According to r²SCAN+rVV10//rev-vdW-DF2, NH3 adsorbed on Mo(110) precovered with 1.7 (Cp) per nm² (1.75 nm² cell) (remark: the same calculation in rev-vdW-DF2 missed its lab check on clean surfaces; the clean surface's cell may differ in width) has a change in adsorption energy from the clean surface (positive if weaker) of 0.22 eV.

At the optB88-vdW//rev-vdW-DF2 level, atomic O adsorbed on Ru(0001) precovered with 1.3 PhEt per nm² (1.59 nm² cell, PhEt: ethylbenzene) (remark: the same calculation in rev-vdW-DF2 missed its lab check on clean surfaces; the clean surface's cell may differ in width) shows a change in adsorption energy from the clean surface (positive if weaker) of -0.03 eV.